Computed values

[transition-state theory on PBEsol with r2SCAN+rVV10's prefactor] a single W adatom on Cu(110) under 1.5% of biaxial tension (remark: not checked against measurements; the adatom is metastable, as it's lower once it enters or rearranges the surface; functionals disagree on its spin; the prefactor is assumed, and may be tenfold off): exchange frequency per pathway with a surface atom at 25 °C = 2.7e+10 s⁻¹, exchange frequency per pathway with a surface atom at 100 °C = 6.9e+10 s⁻¹
[optB86b-vdW] antiparallel bilayer of CdI2-type ZnBr2 on SnSe2 in AbC CbA stacking, site order bottom to top, uppercase = anion, coherently strained layers (remark: not checked against measurements): electrostatic potential offset between vacuum plateaus (top minus bottom) = 61.6 mV
[LAK on r2SCAN geometries] amorphous Ga-Zn oxide (Ga:Zn = 1:1), Zn atom (bonded to 5 O at 1.98 to 2.12 Å), defect-free, quenched sample 4 (remark: such values missed their lab check; a learned potential made the glass): zinc-67 quadrupolar coupling C_Q = 18.5 MHz
[ωB97M-V/C-PCM//B3LYP-D4] Si-O bond-breaking step in wet etching of low-k OSG (modeled by the Si(CH3)2(OH)-OSiH3 cluster) by H3PO4 plus H3O⁺ in water, 3 more waters included explicitly, 1 mol dm⁻³ etchant with its components already associated, proceeds directly with no adduct (remark: this method missed its lab check; the change with temperature is unreliable): common logarithm of the transition-state theory (TST) rate per bond per second with 1 molar pre-associated etchant at 80 °C = -2.0, common logarithm of the transition-state theory (TST) rate per bond per second with 1 molar pre-associated etchant at 160 °C = -1.2
[HSE06] wurtzite GaN (P63mc), Ca on Ga's site next to Sc on Ga's site, charge 0, spin 1/2, about C1 symmetry, nucleus: Ga with 4 N at 1.92 to 1.99 Å, 1.99 Å from the atom with the most spin (remark: the isotropic part lacks core polarization): gallium-69 contact hyperfine constant = -80.5 MHz, dipolar hyperfine coupling T(⁶⁹Ga) (A∥ = A_iso + 2T) = -2.08 MHz
[HSE06 on r2SCAN+rVV10 geometries] substitutionally Br-doped HfS2 (P-3m1, 2.08% of S sites, 6.2×10²⁰ cm⁻³), neutral dopants periodically arranged in the layered bulk, cell fixed to the undoped r2SCAN+rVV10 one, spin-orbit interaction omitted (remark: this method missed its lab check): electron optical mass parallel to c for the rigid-band host at equal carrier concentration = 3.99 m_0, optical effective mass for E ⊥ c (pure host, rigid bands, equal electron count) = 0.468 m_0
[r2SCAN on HSE06 geometries] A-lanthanum oxide, N_{O}–Si_{La} pair, charge -1, spin 1/2, on the O site with 4 La at a mean 2.39 Å, about C1 symmetry, nucleus: N with 1 Si at 1.70 Å and 3 La at 2.50 to 2.58 Å, part of the defect, 4.24 Å from the atom with the most spin (remark: this charge is never the stable one; the cell is far too small for this state): C_Q(¹⁴N) = 0.77 MHz, ∫(ρ↑ − ρ↓) dV over the atom's Voronoi cell = 0.001 electrons
[RPBE//r2SCAN+rVV10] bare (001) surface of monoclinic ZrO2, etch step *ZrCl + HCl(g) → *ZrCl-Cl + H (on 1 O), where Cl is shared with Zr (HCl splitting its H-Cl bond; once the site has reacted with 1 HCl), A_cell = 1.07 nm² (remark: not checked against measurements; the surface is metastable, as it has a lower form): reactant adsorption energy (negative if bound) = 0.14 eV, energy change on forming the product from the separated reactants = -0.18 eV, reaction energy of the same dissociation, from separated reactants to the lowest product found (bonding may differ from the equation) = -0.80 eV
[r2SCAN on r2SCAN+rVV10 geometries] (0001)-cut slab of B4 (wurtzite, P63mc) ZnO with 6 cationic layers and vacuum on both sides, (2×2) surface cell of 36 Å², Cl⁻ added to the positive face and H⁺ to the negative face, 1 of each (remark: not checked against measurements; unsure, as the film's gap is nearly or fully closed in r2SCAN+rVV10; includes the effect of the field from its faces' net charge): surface excess energy per unit area relative to the parent crystal and gaseous HCl at 0 K, averaged over both sides = 0.830 J m⁻², energy with respect to bulk wurtzite (P63mc) and gas-phase HCl at 0 K = 156.1 meV per cation
[r2SCAN+rVV10] Zr-site-substituted BaZrO3 in the perovskite structure (4 Hf per 8 f.u.), P42/mmc, one SQS, σ_ij = 0 (remark: not checked against measurements): maximum atomic displacement of O relative to its ideal position = 0.01 Å
[optB88-vdW//rev-vdW-DF2] CH3CHOH adsorbed on Rh(111) precovered with 1.9 acac per nm², 1.57 nm² cell, acac: acetylacetonate (remark: the same calculation in rev-vdW-DF2 missed its lab check on clean surfaces; the clean surface's cell may differ in width): ΔE_ads relative to the clean surface (positive = weaker adsorption) = 0.07 eV
[PBEsol on r2SCAN+rVV10 geometries] t-HfO2 (001) slab in vacuum (P42/nmc, 6 cation layers), hkl for a 3.6 × 3.6 × 5.2 Å cell, ε_biax = -3%, bare (remark: not checked against measurements; it may have no barrier to the lower form; only metastable): specific surface energy (mean of both faces, relative to the equally strained crystal) = 1.3 J m⁻², energy above the unstrained bulk P21/c phase = 586.5 meV per cation, magnitude of the vacuum-level step across the film = 0.00 eV
[rev-vdW-DF2] SiHBr* → SiBr* + H* step on ZrSi2(021) with Si termination and axes c < a < b (remark: not checked against measurements): reaction energy at infinite separation of the adsorbed species = -0.63 eV
[r2SCAN+rVV10 on rescaled r2SCAN geometries] hexagonal WC (tungsten carbide) (P-6m2, hexagonal), N bound to the C vacancy, N with 6 W and 2 C neighbors (remark: not checked against measurements): ZPE-uncorrected E_bind(N_i–vacancy) with attraction taken as positive = 7.74 eV, E_b(N–vacancy) for interstitial N (positive = bound, incl. r²SCAN ZPE) = 7.80 eV
[HSE06 on r2SCAN+rVV10 geometries] Hf0.5Zr0.5O2 in the tetragonal P42/nmc structure with Sc replacing 12.5% of the cations, charge-balanced by vacancies on 3.12% of the O sites, epitaxial constraint: polar phase (001), biaxial strain -2%, orientation of lowest energy for this phase, 1 SQS, Hf14Zr14Sc4O62 (remark: the same calculation in r2SCAN+rVV10 missed its lab check; the polar phase is strongly distorted): ΔE relative to the polar Pca2_1 film = -7.0 meV per formula unit
[r2SCAN on HSE06 geometries] diamond cubic silicon, Ga_{Si}–Mn_{i} pair, charge 0, spin 2, about Cs symmetry, nucleus: Si with 4 Si at 2.34 to 2.43 Å and 1 Mn at 2.45 Å, 2.45 Å from the atom with the most spin: ∫(ρ↑ − ρ↓) dV over the atom's Voronoi cell = 0.044 electrons
[harmonic transition-state theory on RPBE//rev-vdW-DF2] Al(CH3)2ClF* → Al(CH3)ClF* + CH3* on aluminum-terminated D0₂₃-phase ZrAl3(110): log10 of the forward rate constant in s⁻¹ at 200 °C = 0.1, log10 of the forward rate constant in s⁻¹ at 300 °C = 2.1, log10 of the forward rate constant in s⁻¹ at 400 °C = 3.5, base-10 logarithm of the per-site reverse rate constant in s⁻¹ at 300 °C and unit coverages = 1.1
[optB88-vdW//rev-vdW-DF2] reaction Hf(N(CH3)2)2(NH2)(Cp)* → Hf(HN(CH3)2)(N(CH3)2)Cp(NH)* on Hf/N-terminated HfN(100) (remark: the same calculation in rev-vdW-DF2 missed its lab check; a much lower path may exist): E_TS − E_IS, with the adsorbed reactant as initial state = 1.87 eV
[HSE06 + one-dimensional multiphonon theory] zinc-blende InP (F-43m), Cr on In's site, net spin 3 μB at charge 0 and 4 μB at charge -1 (remark: from an extrapolated curve; other routes probably dominate; such values missed their lab check badly, and real capture can be far faster): direct multiphonon electron capture cross-section at 300 K, charge state 0 = 5.1e-22 cm², direct multiphonon electron capture cross-section at 150 K, charge state 0 = 3.6e-23 cm², direct multiphonon electron capture cross-section at 450 K, charge state 0 = 2e-21 cm², nonradiative electron capture coefficient at 300 K, direct multiphonon emission, for a center initially in charge state 0 = 2.1e-14 cm³/s, activation energy of the electron capture cross-section near 300 K, charge state 0 = 0.10 eV, direct MPE hole capture cross section at 300 K (initial charge -1) = 1.3e-19 cm²
[rev-vdW-DF2] C2H2_ad on the IrAl(110) facet terminated by both Al and Ir in the presence of 15.6 preadsorbed aluminum atoms per nm², slab cell with a surface area of 1.02 nm²: d_min(C–Al), adsorbate C to surface Al = 1.95 Å, d(C–H) in the adsorbate = 1.10 Å, d_C–C of the adsorbed species = 1.51 Å
[B3LYP-D4/C-PCM with no outer waters] neutral complex [RuO2(C2O4)(H2O)] in water, trigonal bipyramidal, triplet, ligand bound by 2 carboxyl O; ligand, in any protonation state: oxalate: O-H bond distance (most positive H) = 0.976 Å, vibrational zero-point energy = 153.8 kJ mol⁻¹, CN(Ru) = 5
[RPBE on r2SCAN geometries] tetragonal W2N (ditungsten nitride) (I4_1/amd, tetragonal), Bi_{N} center (remark: not checked against measurements; the host's order may not be its lowest): dissolution energy of Bi with bulk Bi and N2 as reference states = 11.04 eV
[rev-vdW-DF2] amorphous SiO2 surface model (OH coverage = 4.1 nm⁻²), band of the antisymmetric Hf-Cl stretch of Cl bonded to Hf (one mode per cell) at the reacting site after the step O-H* + HfCl4 → O-HfCl3* + HCl, 1.5 nm² per periodic cell (remark: one small patch, and a learned potential made the glass; the product may have lower forms): mean length of the bonds involved in the stretch = 2.396 Å
[r2SCAN+rVV10] wurtzite ZnO with Na on 16.7% of the cation sites and B on 16.7% of the cation sites, stress-free, one quasi-random Zn32Na8B8O48 cell, single domain (remark: not checked against measurements): second-order elastic constant C11 = 139 GPa, second-order elastic constant C12 = 78 GPa, second-order elastic constant C13 = 66 GPa, second-order elastic constant C33 = 134 GPa, second-order elastic constant C44 = 31 GPa